DFT results

Q: What does LDA give for Pd2AuIn in P4/mmm?
A: The heat of formation is -0.46 eV atom⁻¹.

Q: What does PBEsol give for VP4 in C2/c (-1.6% biaxial strain in the (100) plane) (remark: without LO-TO splitting)?
A: The highest-frequency Γ mode without LO–TO splitting is 513 1/cm.

Task: estimate the r2SCAN result for HfScCu in P4/mmm (remark: doubtful: the average over energy may be far from the value at the Fermi level itself, and can even change the other way).
Answer: DOS within ~0.2 eV of E_F 1.388 states/eV per atom

Q: What does r2SCAN give for Ta3Ru4Cu in Pmmm (+1.5% uniaxial strain along [001]) (remark: without LO-TO splitting)?
A: The highest-frequency Γ mode without LO–TO splitting is 231 1/cm.

Q: What does r2SCAN give for Au3TaTe4 in P-43m?
A: The computed lowest direct bandgap is 1.530 eV.

Task: estimate the TM result for famatinite-type Cu3AsSe4.
Answer: DOS within ~0.4 eV of E_F 0.341 states/eV per atom

Task: estimate the HSE06 result for SrAg2Ga2 in I4/mmm.
Answer: volume per atom 22.4 A^3/atom

Task: estimate the PET-OMat-S (machine-learned potential) result for Ru2GeZn in P4/mmm.
Answer: bulk modulus 181 GPa

Task: estimate the r2SCAN result for CoPdAg2In in P3m1.
Answer: net spin moment 0.42 Bohr magnetons per atom

Q: What does r2SCAN give for LaLu2Ga2 in Fmmm?
A: The DOS within ~0.4 eV of E_F is 0.714 states/eV per atom.

Q: What does r2SCAN give for Zr2NiGe in P21/m?
A: The mass density is 7.270 g/cc, the average distance from each atom to its closest neighbor is 2.562 angstrom, the lattice parameter along the a axis is 5.407 angstrom, the cell length b is 3.738 angstrom, the c is 7.587 angstrom and the interaxial angle β in the conventional cell is 110.8 degrees.

Q: What does vdW-DF-cx give for BaCaZnTe3 in Cmcm (+6.75% shear strain between [001] and [100])?
A: The computed lowest direct bandgap is 1.400 eV.